compound  symmetry  case  method  total spin-up minus spin-down population of the B atoms [electrons]  total spin-up minus spin-down population of the Mn atoms [electrons]  total spin-up minus spin-down population of the N atoms [electrons]
cubic BN (boron nitride)  F-43m, cubic  manganese dopant on a boron site, spin-1/2 center with net charge +1 and nearly D2d geometry  r2SCAN on HSE06 geometries  0.08  0.98  -0.05